First-principles data

H-passivated Si(001)-(2×1), reaction AsH3(g) + H* → AsH2* + H2(g) (exchange with a surface group; the two bonds swap partners) at a surface Si atom, periodic surface cell, 2.36 nm² by r2SCAN+rVV10 (remark: not checked against measurements) => activation energy from the adsorbed state 2.04 eV, apparent activation energy (TS relative to the separated reactants) 1.84 eV, reverse barrier height with respect to the products in their adsorbed state 2.26 eV, overall energy barrier including desorption (largest rise from any state to a later one) 2.04 eV